Simulation summary

Formula & Case & Functional & Remark & Result \\
\hline
oxygen vacancy with incorporated hydrogen near the interface between amorphous HfO2 and the amorphous Al2O3 beneath it & 1.9 Å into the amorphous Al2O3 from interface 1 & hybrid DFT (HSE06) & one site in one model; a lower structure may be missing; the passivant doesn't stay bonded at the defect; not checked against measurements & dissociation energy for release of a free H atom, defect charge q = +2 in both initial and final states 0.81 eV; energy required to remove the H atom to a free atom, with the Fermi level at the VBM of amorphous HfO2 5.48 eV; energy gain on capture of a free H atom (positive if bound), Fermi level at the centre of the a-HfO2 gap 2.70 eV \\
a Ga dangling bond (backed by three N) with added H near the interface of HfO2 on GaN(0001) & 0.7 Å into the GaN from interface 1, the Ga face, (0001), of GaN against HfO2 & HISS & one site in one model; a lower structure may be missing; not checked against measurements & binding energy relative to an isolated H atom with the Fermi level at midgap of GaN (positive = bound) 2.27 eV; E_bind(H) (isolated-atom reference, exothermic positive, EF = E_CBM of GaN) 3.38 eV \\